DFT results

With r2SCAN on HSE06 geometries, we obtain for the Nb_Zr-Cl_O complex in baddeleyite (ZrO2) (charge 0, spin 1, on the O site with 3 Zr at a mean 2.09 Å, about C1 symmetry, nucleus: Zr with 6 O at 2.04 to 2.26 Å and 1 Cl at 2.62 Å, 3.6 Å from the atom with the most spin) (remark: not checked against measurements) a CQ(⁹¹Zr) of -37.5 MHz.